Calculated properties

PdSe6Br2 (space group P-1) was studied in DFT-HSE06, where its calculated min. direct gap equals 1.51 eV.
Within DFT-r2SCAN, K4ZnP2 (space group R-3m) is found to have a calculated min. direct gap of 1.43 eV.
Within DFT-HSE06, tetragonal MgSO₄ (space group I4₁/amd, #141) is found to have a calculated min. direct gap of 7.95 eV, a calculated density of 3.23 g/cm3 and a signed distance to the hull of all other phases (positive above) of 85 meV/atom. Experimentally, MgSO4 (Cmcm) has a density of 2.93 g/cm³.
monoclinic K₄AuTlSn₃ (space group Cc, #9) was studied in DFT-HSE06, where its calculated min. direct gap equals 0.85 eV.